Simulation summary

SrAg3Al2 in P6/mmm by DFT-HSE06 => density of states within about 0.4 eV of the Fermi level 0.384 states/eV per atom
La2OSe2 in Cmc21, (110) face, film 12.0 angstroms in thickness by SevenNet-0 (machine-learned potential) => surface energy 0.7 J/m²
ordered Ga0.625Al0.375P in Cm, S substitutional on P (site 4 of 8), on 1 of 16 sublattice sites by DFT-r2SCAN => lattice constant a 25.26 Å, lattice constant b 3.860 Å, lattice constant c 6.718 Å, mean distance from the doped site to its 4 nearest neighbours 2.444 Å, change in volume per atom 0.013 %
Hf3CuC in Cmcm by PET-OMAD-S (machine-learned potential) => lowest optical phonon at the zone centre (negative if imaginary) 69.15 cm⁻¹
rutile VO2 in P42/mnm, Ru substitutional on vanadium, 12.5% Ru substitution by DFT-r2SCAN (remark: doubtful) => lattice constant a 4.569 Å, lattice constant c 2.825 Å, mean distance from the doped site to its 6 nearest neighbours 1.996 Å, change in volume per atom 1.100 %
CdZn4S3Te2 in Imm2, (010) surface, 6.1 Å film by r²SCAN+D3(BJ) => electron affinity 3.8 eV
KRb3CdP2 in R3m by PET-OMat-S (machine-learned potential) => formation energy -0.3 eV per atom
KCuCl2 in R-3m, (10-10) face, film 9.8 angstroms in thickness by DFT-HSE06 => calculated band gap 2.5 eV
ordered Sn0.5Ge0.5Si2N4 in I-4, neutral Sn-site vacancy, 56-atom simulation cell by DFT-r2SCAN (remark: doubtful: two programs disagree under PBEsol) => largest spin moment on one atom 0.564 μB
Pt4Ni5 in C2/m by DFT-HSE06 => calculated band gap 0.0 eV
Na2LiAu3 in P63/mmc, Mg substitutional on Na, on 1 of 12 sublattice sites by r²SCAN+SOC => density of states within about 0.4 eV of the Fermi level 0.261 states/eV per atom
ZrSn3S6Te2 in Cm by DFT-PBEsol => density of states within about 0.4 eV of the Fermi level 0.212 states/eV per atom
Sb2AsS2 in C2/m, Al substitutional on As, on 1 of 6 sublattice sites by rVV10 => substitution energy 0.6 eV
Bi4Sb2Se4Te5 in Cm, isolated sheet, 1L by r²SCAN+D3(BJ) (remark: doubtful) => ionization energy 5.4 eV
Nb2CoSi2 in C2/m, (010) surface, 5.5 Å film by DFT-HSE06 (remark: doubtful: it includes the strain energy of another functional's geometry) => surface energy 3.0 J/m²
ordered Hg0.5Zn0.5Se in Pna21 by HLE16 (remark: doubtful) => mean electronic relative permittivity 6.651, long-wavelength refractive index (mean over directions) 2.579